First-principles data

* K2TeI2Br2 (P42/mnm): r²SCAN relative energy vs. Fmmm ordering 12.77 meV atom⁻¹